Computed values

| Compound | Symmetry | System | Method | Remark | Density of states within about 0.4 eV of the Fermi level [states/eV per atom] |
|---|---|---|---|---|---|
| Ge3C2 | Cm | B substituting for C (site 3 of 4), 12.5% B | DFT (PBE) | - | 0.183 |
| eta2-AlCu | C2/m | - | r2SCAN+D3(BJ) | - | 0.201 |
| niobium tungsten sulfide NbW2S6 | Cm | - | rSCAN | doubtful | 0.307 |
| La2CuAl7 intermetallic | P4mm | Ag_Cu defect, 1 of 4 replaced | DFT (PBEsol) | - | 0.384 |
| thorium iridium silicide ThIr2Si2 | P4/nmm | Vac_Ir^0 defect (4-fold site), 30-atom simulation cell | DFT (PBEsol) | - | 0.544 |
| tantalum molybdenum selenide TaMoSe4 | P-6m2 | Vac_Se^0 defect (next to 3 Ta), 24-atom simulation cell | PBE+D3(BJ) | doubtful | 0.344 |
| HfZrN2 | P4/nmm | Sn substituting for Hf (site 1 of 2), 25% Sn | DFT-LDA | - | 0.269 |
| zirconium titanium silicide ZrTi3Si4 | Pm | Ag_Ti defect (site 2 of 3), 1 of 12 replaced | optB88-vdW | - | 0.475 |
| LiPtGa2 intermetallic | Fm-3m | Mg_Ga defect, 1 of 16 replaced | DFT (PBEsol) | - | 0.237 |
| silver tin selenide AgSnSe2 | R-3m | Vac_Sn^0 defect, 28-atom simulation cell | WC | - | 0.380 |
| TaSi4C5 | P3m1 | Si_i^0 defect, 40-atom simulation cell | r2SCAN meta-GGA | - | 0.159 |
| rock-salt HgS | Fm-3m | - | DFT (PBEsol) | doubtful | 0.363 |